Simulation summary

VPd₂Ag in Fmmm, #69; PET-OMat-S (machine-learned potential); enthalpy of formation: -0.09 eV atom⁻¹
PtZr₂S₃Te₃ in Cm, #8; HSE06+D3(BJ); enthalpy of formation: -1.07 eV atom⁻¹
ordered Cd₀.₂₅Hg₀.₇₅O in Pm, #6, (010)-plane biaxial strain: -1%; rVV10; E_strain: 1.399 meV per atom; mean in-plane normal stress in the tension-positive convention: -1.429 GPa
YLiSTe in R3̄m, #166; BEEF-vdW (remark: without LO-TO splitting); ω_max(Γ): 321 1/cm
ordered W₀.₂₅Mo₀.₇₅N in P3m1, #156; MS0; atomic volume: 11.7 Å3/atom
ordered Sn₀.₁₂₅Si₀.₈₇₅ in Cm, #8, under biaxial strain of +1.6% in the (001) plane, other dimensions fixed; DFT-HSE06; calculated E_gap: 0.84 eV
Sn₂SiGe₃ in P3m1, #156; DFT-HSE06; atomic volume: 26.3 Å3/atom
TaIrRhZn in I4̄m2, #119; SevenNet-l3i5 (machine-learned potential); G_VRH: 62.97 GPa; Hill-averaged Young's modulus: 173.1 GPa; elastic constant C11: 291.9 GPa; elastic constant C12: 170.4 GPa; elastic constant C13: 213.5 GPa; elastic constant C33: 296.5 GPa
TaNb₃AsBi₃ in Pmm2, #25; DFT-r2SCAN (remark: without LO-TO splitting); ω_max(Γ): 237 1/cm
MgCd₃Se₃S in R3m, #160; r²SCAN+D3(BJ)-ATM; ε∞ (isotropic average): 5.554; directionally averaged long-wavelength refractive index: 2.357
ZrTi₂Se₆ in R3̄, #148; rVV10; DOS within ~0.2 eV of EF: 0.260 states/eV per atom
Ag₃AuSn₂ in P3̄m1, #164, with the lattice vectors of Pd₃AuSn₂; DFT-PBEsol; DOS within ~0.2 eV of EF: 0.339 states/eV per atom; orientationally averaged unscreened plasma frequency: 6.994 eV; Drude plasma frequency for light polarized in the basal plane: 6.858 eV; c-axis unscreened plasma energy: 7.258 eV; ⟨ρλ⟩ (orientational average): 10.25 10⁻¹⁶ Ω m²; in-plane ρλ product: 10.68 10⁻¹⁶ Ω m²
Au₂HgSiTe₄ in I4̄2m, #121; WC; enthalpy of formation: 0.07 eV atom⁻¹
MgGa₂Se₂Te₂ in C2, #5, (100)-plane biaxial strain: +1%; DFT-r2SCAN; lowest zone-center optical phonon frequency (negative if imaginary): 62.60 1/cm; ε∞ (isotropic average): 6.723; directionally averaged long-wavelength refractive index: 2.593
Sc₂TiNbGe₂ in P4̄m2, #115; LAK (remark: doubtful: it includes the strain energy of another functional's geometry); enthalpy of formation: -0.68 eV atom⁻¹
rutile germanium oxide in P4₂/mnm, #136, +4.5% shear, axes [001] and [100]; DFT-r2SCAN; E_strain: 9.381 meV per atom; τ: 7.090 GPa
Ca₂C₃ in C2/m, #12; r²SCAN+SOC (remark: doubtful); me*: 0.55 m_0
In2BNP2 in Cm, -1.5% uniaxial strain along [001]; HISS; calculated E_gap: 0.89 eV
Li2InAlSe4 in I-4; HISS; calculated direct gap Eg,dir: 3.603 eV
ZrIrCuZn in I4̄m2, #119; DFT (LDA); enthalpy of formation: -0.41 eV atom⁻¹
ordered Sc₀.₈₇₅Ga₀.₁₂₅N in Cmmm, #65; PET-OMat-S (machine-learned potential) (remark: without LO-TO splitting); ω_max(Γ): 627 1/cm
Sr₂AuO₄ in I4/mmm, #139; HISS; calculated E_gap: 0.00 eV
Rh₂In₂Sn in P3̄m1, #164, (0001)-plane biaxial strain: +3%; HSEsol (remark: without LO-TO splitting); ω_max(Γ): 213 1/cm
AuPS₂ in Cm, #8; PBEsol+D3(BJ); enthalpy of formation: -0.14 eV atom⁻¹
Ti3Pt2CoAl3 in P-62m; MACE-MPA-0 (machine-learned potential) (remark: without LO-TO splitting); ω_max(Γ): 319 1/cm
LaAgTe in P4/nmm, #129, uniaxial strain ∥ [100]: +1.5%; HISS; atomic volume: 30.1 Å3/atom
silver zinc iodide (Ag₂ZnI₄) in I4̄, #82; GFN1-xTB (tight binding); bulk modulus: 13 GPa
MgAl₂Se₄ in P4̄2m, #111; r²SCAN+D3(BJ); me*: 0.25 m_0
Hg2Zn3SSe4 in R3m, +3.6% biaxial strain in the (11-20) plane; Stillinger-Weber (force field); lowest zone-center optical phonon frequency (negative if imaginary): 33.77 1/cm
AuAlS₂ in R3̄m, #166; MGGAC; calculated E_gap: 2.32 eV
HfZr2VN4 in P-6m2; r²SCAN+SOC; DOS within ~0.2 eV of EF: 0.463 states/eV per atom
CsBe₄P₃ in P4/mmm, #123; DFT-HSE06; calculated direct gap Eg,dir: 1.568 eV